## Co2FeAl (space group Fm-3m), Li substituting for Co, 25% Li
LDA results
density of states within about 0.4 eV of the Fermi level: 0.562 states/eV per atom
spin polarisation near the Fermi level: -22.14 %
net spin moment of the cell: 8.098 μB
largest spin moment on one atom: 2.575 μB

## Ta3WCo8 (space group P3m1), Nb substituting for Ta (next to 12 Co, 1 Ta and 3 W), 1 in 9
HSE06 results
density of states within about 0.4 eV of the Fermi level: 0.700 states/eV per atom

## NbRh (space group P4/mmm), Ta substituting for Rh, 1 in 16
PBEsol results
density of states within about 0.4 eV of the Fermi level: 0.803 states/eV per atom

## NbW<sub>3</sub>S<sub>6</sub>Se<sub>2</sub> (space group Imm2, orthorhombic)
BEEF-vdW results
remark: doubtful
density of states within about 0.4 eV of the Fermi level: 0.283 states/eV per atom

## Rh3Al (space group P4/mbm), Cd substituting for Al, 1 in 8
PBEsol results
density of states within about 0.4 eV of the Fermi level: 0.914 states/eV per atom

## WTiC2 (space group P31m), Ta substituting for Ti (3-fold site), 1 in 9
BEEF-vdW results
density of states within about 0.4 eV of the Fermi level: 0.465 states/eV per atom

## Ti5VC3N3 (space group Pm), Cl substituting for N (next to 5 Ti and 1 V), 1 in 6
r²SCAN results
density of states within about 0.4 eV of the Fermi level: 0.351 states/eV per atom

## Ir<sub>3</sub>Ga<sub>2</sub>Al (space group P4/mmm, tetragonal), Sn atom occupying a Ga lattice site (Sn<sub>Ga</sub>), 1 in 8
PBEsol results
remark: doubtful: the average over energy may be far from the value at the Fermi level itself, and can even change the other way
density of states within about 0.4 eV of the Fermi level: 0.277 states/eV per atom

## Ca2Ni2GaC (space group Immm), neutral C vacancy, 24-atom cell
LDA results
density of states within about 0.4 eV of the Fermi level: 0.496 states/eV per atom

## NbMo<sub>3</sub>N<sub>4</sub> (space group P3m1, trigonal)
r²SCAN+D3(BJ)-ATM+SOC results
density of states within about 0.4 eV of the Fermi level: 0.349 states/eV per atom

## Ag<sub>5</sub>Al<sub>3</sub> (space group Cm, monoclinic), neutral Ag monovacancy (V<sub>Ag</sub>) (site 1 of 4), 32-atom cell
SG4 results
density of states within about 0.4 eV of the Fermi level: 0.266 states/eV per atom

## SrAg<sub>2</sub>InGa (space group Imm2, orthorhombic), neutral Ag antisite on the In site (Ag<sub>In</sub>), 25-atom cell
HSEsol results
density of states within about 0.4 eV of the Fermi level: 0.401 states/eV per atom